{"compound": "amorphous Al₂O₃ with 7.2 OH per 100 Å² of surface", "system": "reaction [C5H7O2]* + Mo(CO)6 → [C5H7O2]Mo(CO)5* + CO at a full inhibitor layer of acetylacetone (enol) (bound by Hacac + OH* → C5H7O2* + H2O; 3.6 per nm²), 1.11 nm² supercell", "method": "r²SCAN+rVV10", "remark": "one patch of a glass that a learned potential made; the slab has a lower form", "reacting Mo-O distance at the transition state [Å]": 2.85, "reacting Mo-C distance at the transition state [Å]": 2.94}
{"compound": "a-Si₃N₄ with 4.3 NH₂/nm² and 4.3 NH/nm²", "system": "reaction [C4H7O2]* + MoCl5 → Cl* + [C4H7O2]MoCl4 at a full inhibitor layer of butanoic acid (bound by nPrCOOH + NH2* → C4H7O2* + NH3; 4.3 per nm²), less one molecule per cell,, 1.16 nm² supercell", "method": "r²SCAN+rVV10", "remark": "an unconfirmed saddle; one patch of a glass that a learned potential made; the slab has a lower form", "reacting Mo-O distance at the transition state [Å]": 2.38, "reacting Cl-Si distance at the transition state [Å]": 2.76, "reacting Mo-Cl distance at the transition state [Å]": 2.54, "reacting O-Si distance at the transition state [Å]": 1.99}
{"compound": "amorphous SiO₂ with 4.1 OH per 100 Å² of surface", "system": "reaction [C4H7O2]* + Mo(CO)6 → [C4H7O2]Mo(CO)5* + CO at a full inhibitor layer of butanoic acid (bound by nPrCOOH + OH* → C4H7O2* + H2O; 3.4 per nm²), 1.45 nm² supercell", "method": "r²SCAN+rVV10", "remark": "an unconfirmed saddle; one patch of a glass that a learned potential made; the slab has a lower form", "reacting Mo-O distance at the transition state [Å]": 2.63, "reacting Mo-C distance at the transition state [Å]": 2.82}
{"compound": "amorphous Ta2O5 with 4.7 OH per nm²", "system": "reaction MoCl5 → MoCl4* + Cl* at a full inhibitor layer of acetic acid (bound by AcOH + OH* → C2H3O2* + H2O; 3.9 per nm²), 1.27 nm² cell", "method": "r²SCAN+rVV10", "remark": "one patch of a glass that a learned potential made; the reference layer relaxed to a lower form; the slab has a lower form", "reacting Mo-O distance at the transition state [Å]": 2.05, "reacting Cl-Ta distance at the transition state [Å]": 2.43, "reacting Mo-Cl distance at the transition state [Å]": 3.23, "reacting O-Ta distance at the transition state [Å]": 2.14}